Simulation summary

When a Ga atom (bonded to 5 O; 3.48 Å from the defect) at interstitial H (charge -1; as H on metal; nearest metals Zn at 1.6 Å, Zn at 1.7 Å, Zn at 2.8 Å, Ga at 3.0 Å and Zn at 3.1 Å) in amorphous gallium-zinc oxide (2:1 Ga:Zn) is calculated with LAK on r²SCAN geometries (remark: such values missed their lab check; a learned potential made the glass; usually not the lowest form at this charge), the NQCC C_Q for Ga-71 is -26.2 MHz.
We ran HSE06-D3(BJ)//r²SCAN+rVV10 with a CCSD(T) cluster correction on the etch step (*O)2SiF2 + COF2(g) → (*O)SiF3 + *OCOF (COF2 breaking the Si-O back bond; once the site has reacted with 1 HF) on a-SiO2 surface at a coverage of 4.1 F nm⁻² (1.45 nm² slab cell, reaction at the Si with starting bonds of 1.56 and 1.57 Å to F and 1.60 and 1.60 Å to O, of which the 1.60 Å one is cleaved) (remark: not checked against measurements; one patch of a glass that a learned potential made; one site of one small amorphous model; the surface is metastable, as it has a lower form) and found that its initial-state adsorption energy E_ad (negative for binding) is -0.36 eV and its product energy relative to the separated reactants is -0.55 eV.
We ran HSE06 on Ga substituting for Si near the a-SiO2/a-InGaZnO4 interface (at a depth of 1.3 Å in amorphous SiO2 from interface 1, 4-fold coordinated by O) (remark: one site in one model) and found that its net spin moment, q = -1 is 0.00 μ_B, its shortest bond distance from the Ga atom, to a neighbouring O, charge state -1 is 1.769 angstrom and its IAO-based partial atomic charge on Ga at total charge -1 is 1.11 e.
We ran r²SCAN+rVV10 on the reaction Si-Si + HBr → Si-Br + H-Si of one molecule with one Si-Si bond in amorphous SiOₓ with x = 1.75 (modelled as Si40O70) (at one 2.37 Å bond picked for a low transition state, with the attacked Si bonded to 3 O and 1 Si, and the leaving Si to 3 O and 1 Si at angles of 107°, 110° and 112° to the bond, with the molecule beside it, before it reacts) (remark: the glass is a bond-switching model) and found that its q_Bader(attacked Si) is 2.46 e, its QTAIM charge of the leaving Si atom is 2.44 e, its QTAIM charge of the molecule's Br atom is -0.23 e and its atoms-in-molecules (AIM) net charge of the transferred hydrogen is 0.24 e.
We ran RPBE//rev-vdW-DF2 on the bond-breaking step AlH2(CH3)* → AlH2* + CH3* on η2-CuAl(001) (b < c < a) terminated in Al/Cu and found that its E_TS − E_IS, with the adsorbed reactant as initial state is 0.96 eV and its energy of the activated complex relative to the reactant in the gas phase is -0.76 eV.
We ran r²SCAN+rVV10 on the etch step (*C)2(*CF)CF + HF(g) → (*C)2CF2 + *CHF (HF breaking the C-C dimer bond) on diamond(100)-(2×1), with one F on each dimer atom (1.01 nm² cell) and found that its change in the slab's outward dipole per simulation cell on going from the unreacted surface to the saddle point is -0.25 e Å and its change in outward dipole moment per cell from the initial surface to the adsorbed products is -0.01 e Å.
When an O atom (bonded to 3 Ga; 3.62 Å from the defect) at an O vacancy (charge 0; the missing O was bonded to 2 Ga and 1 Zn; nearest metals Ga at 1.3 Å, Zn at 1.8 Å, Ga at 2.4 Å, Ga at 2.9 Å and Zn at 3.5 Å) in amorphous gallium-zinc oxide (5:1 Ga:Zn) is calculated with LAK on r²SCAN geometries (remark: such values missed their lab check; a learned potential made the glass), the electric quadrupole coupling constant C_Q of the O-17 nucleus is 4.29 MHz.
When wurtzite ZnO(0001) sandwiched between short-circuited Mo-terminated MoN(0001) electrodes (8 cation planes thick, NiAs-type MoN strained to fit the film, single domain) is calculated with r²SCAN+rVV10 (remark: the same calculation in HSE06 missed its lab check; an interface reacted; a band edge is near the Fermi level in r2SCAN+rVV10, so carriers may spill into the film), the Schottky barrier for electrons Φ_Bn (P away from the contact) is -0.80 eV, the electron Schottky barrier height with polarization pointing toward the interface is -1.03 eV, the hole barrier height for polarization directed away from the interface is 1.98 eV and the hole Schottky barrier height with polarization pointing toward the interface is 2.21 eV.
We ran LDA on a bilayer of α-In2Se3-type Al2Te3 (fourfold side down) sliding from AbBcA BaAcB to AbBcA CbBaC stacking (bottom-up stacking notation, uppercase anions) (remark: not checked against measurements; rough, as the gap is nearly or fully closed; a change to the β form may be easier than sliding) and found that its sliding barrier (out of AbBcA BaAcB stacking) is 21.53 meV per unit cell, its sliding barrier per area (out of AbBcA BaAcB stacking) is 1.527 meV/Å² and its sliding barrier (out of AbBcA CbBaC stacking) is 21.29 meV per unit cell.
When nitrogen in an interstitial position (N(i)) in InAl3P4 (P-43m, no. 215) (atomically ordered alloy) is calculated with DD-RSH-CAM, the shortest N–P separation, defect charge +2 is 1.65 angstrom, the shortest N–P separation, defect charge +1 is 1.74 angstrom, the shortest N–P separation, defect charge 0 is 1.66 angstrom and the shortest N–P separation, defect charge -1 is 1.71 angstrom.
When a Si dangling bond (backed by three N) near the interface of Si3N4 on GaN(1-100) (4.5 Å into the amorphous Si3N4 from interface 1, total charge 0, reaction: Si• + H2 → Si-H + H) is calculated with r²SCAN (remark: one path at one site in one model; the released atom ends up bonded, not free; only H's modes are counted; not checked against measurements), the zero-point energy correction to the forward activation energy, with hydrogen is -0.164 eV, the ZPE(TS) − ZPE(initial state), D isotope is -0.116 eV, the ΔZPE of the reverse barrier with hydrogen is -0.198 eV, the zero-point energy correction to the reverse barrier for deuterium is -0.140 eV, the reaction ZPE change, products minus reactants, with ¹H is 0.034 eV and the ZPE(final state) − ZPE(initial state), D isotope is 0.024 eV.
We ran harmonic transition-state theory on RPBE//rev-vdW-DF2 on the elementary step CCHCHCHCCHCHC* + * → CHCHCCHCHCHC* + C* on Pt(111) and found that its log10 of the forward rate constant in s⁻¹ at 200 °C is -2.6, its log10 of the forward rate constant in s⁻¹ at 300 °C is 0.1, its log10 of the forward rate constant in s⁻¹ at 400 °C is 2.0 and its log10 of the reverse rate coefficient in s⁻¹ per surface site at 300 °C, for unit coverages of the reacting species is 1.4.
We ran r²SCAN on boron diffusing interstitially in vanadium aluminium carbide (P63/mmc, no. 194) (highest-energy transition state of (001) in-plane migration, B with 4 Al and 2 V neighbors) and found that its B Bader charge is -2.33 e and its volume of the B atom's Bader basin is 17.1 Å^3.
We ran LC-ωPBE-D3(BJ)/SMD//B3LYP-D4 on aqueous acid attack by H3O⁺ on cluster-modeled InN (In(OH)F(H2O)-NHIn(OH)2(H2O)) with hydrolytic In-N bond rupture (1 M etchant, +3 explicit H2O, hydrolytic cleavage) (remark: this method missed its lab check; the metal has fewer neighbors than in many solids, so may react far more easily than its film; the metal may hold too few waters; ωB97M-V's barriers on metals are below measured ones; forms with a further bridge, which can be much lower, were left out) and found that its log10(k_Eyring/s⁻¹) per bond at 25 °C with 1 mol/L etchant is -1.0.
When the gas-phase dissociative electron attachment e⁻ + P(SMe)3 → P(SMe)2⁻ + SMe is calculated with r²SCAN-D4//ωB97X-D3(BJ) (remark: not checked against measurements), the thermodynamic threshold energy at 0 K is 0.88 eV.
When Ag at the Σ9 (114)[1-10] symmetric tilt grain boundary in fcc Rh (one solute atom per 1.23 nm²) is calculated with GGA-PBEsol (remark: only its sign in r2SCAN was checked against measurements; the fracture surfaces are metastable), the effect of solute on work of separation, per solute atom, Rice-Wang (positive = cohesion-enhancing, negative = embrittling), without solute rearrangement to other surface sites is 0.04 eV.
We ran RPBE//rev-vdW-DF2 on SiH3Cl(ads) → SiH2Cl(ads) + H(ads) on Si-terminated tetragonal WSi2(112), N(CH3)2-precovered at 4.0 nm⁻² (in-plane cell area 1.24 nm²) (remark: not checked against measurements) and found that its reaction energy E_rxn, non-interacting separate adsorbates is -0.09 eV.
We ran ωB97X-D3(BJ) on the oxidative addition reaction CoH(PF3)3 + Si2H6 → CoH(SiH3)2(PF3)3 in the gas phase and found that its Si–Si distance of the broken bond in the product is 2.91 angstrom, its product-state Si–Si bond order from Mayer analysis (bond broken in the reaction) is 0.17, its product Co-Si bond length, shorter new bond is 2.27 angstrom, its Mayer bond order between Co and Si for the shorter new bond in the product is 0.71, its bond length of the longer of the newly formed Co-Si bonds in the product is 2.29 angstrom and its Mayer bond order of the longer newly formed Co-Si bond in the product is 0.75.
When the second transition state in the aqueous cleavage of the Si-O bond of SiH3-OH by acid hydrolysis with H3O⁺ (3 further explicit waters, etchant at 1 mol/L, associative path; at this point: Si-O breaks and H transfer) is calculated with B3LYP-D4/C-PCM, the r(Si–O_leaving) is 2.478 angstrom and the magnitude of the imaginary wavenumber is 469 cm^-1.
We ran r²SCAN molecular dynamics on the recoil ejection of ZnCl from the surface of amorphous InGaZnO4 slab, bare before 7.7 HCl per nm² were added (ZnCl (bridging ligands included) given a 5.208 eV kick normal to and out of the surface, 1 Zn-O, 2 Zn-Cl and 1 Cl-Zn bonds to the surface, Zn lying 0.91 Å below the top atom, 1.16 nm² lateral cell, 0 K, one MD run) (remark: may be off, as the trajectory didn't conserve energy well; a learned potential made the glass) and found that its net potential-energy increase ΔE_p after 227.8 fs is 3.20 eV and its net potential-energy increase ΔE_p after 284.8 fs is 3.62 eV.
When a free-standing (001) film of 6 cation layers cut from polar orthorhombic (Pca21) Hf0.5Zr0.5O2 (polar axis c, Hf and Zr in alternate planes, 1×2 cell, with 2 × (OH⁻ added on the positive face and H⁺ added on the negative face), doped with 1 N for O and 1 F for O per 53 Å² cell, dopants in the outermost cation layer at the polarization's positive face) is calculated with PBEsol on r²SCAN+rVV10 geometries (remark: not checked against measurements; includes a lasting rearrangement of the host; sensitive to the arrangement of H), the change in the vacuum level difference across the slab relative to the undoped slab (positively polarised face minus negatively polarised face) is -0.51 eV.
When silicon on the aluminum site paired with silicon on the aluminum site (Si(Al)–Si(Al)) in theta-aluminum(III) oxide (charge -1, spin 1/2, on the Al site with 4 O at a mean 1.77 Å and the Al site with 6 O at a mean 1.93 Å, about Cs symmetry, nucleus: Al with 4 O at 1.77 to 1.82 Å, 2.72 Å from the atom with the most spin, mean of 2 alike) is calculated with PBEsol on HSE06 geometries (remark: this charge is never the stable one; the isotropic part lacks core polarization), the ²⁷Al Fermi contact coupling A_iso is 91.2 MHz and the b(²⁷Al) = (A_∥ − A_iso)/2 is 11.2 MHz.
When titanium on the hafnium site paired with an oxygen-site vacancy (Ti(Hf)–V(O)) in ferroelectric orthorhombic hafnium(IV) oxide (charge -2, spin 1, on the O site with 4 Hf at a mean 2.18 Å, about C1 symmetry, nucleus: Ti with 6 O at 2.19 to 2.36 Å, part of the defect and with the most spin) is calculated with HSE06 (remark: transition-metal guests' couplings missed their lab check; much of the isotropic part may be the PAW potential's error; the electron may be partly the host's own; the orbital term is left out, and may be large), the isotropic hyperfine parameter a for ⁴⁷Ti is 32.8 MHz.
We ran PBE0-D3(BJ)//ωB97X-D3(BJ) on the product complex of the gas-phase protolysis Ni(CH2CHCH2)Cp + HN(CH3)2 → Ni(N(CH3)2)Cp + CH3CHCH2 (singlet) (remark: not checked against measurements) and found that its H(298 K) − ΣH(free reactants, 298 K) is 16.7 kJ mol⁻¹.